Simulation summary

TlSc2F7 (space group Cmmm) by DFT-r2SCAN -> electron mass parallel to the c-axis 1.4 m_e, electron effective mass m_e* along the b direction 3.6 m_e, m_e*[100] 9.3 m_e
CaY2Se4 (space group Pnma, orthorhombic) by r2SCAN+rVV10 -> electron effective mass m_e* along the b direction 0.26 m_e, m_e*[100] 0.58 m_e, electron mass parallel to the c-axis 1.2 m_e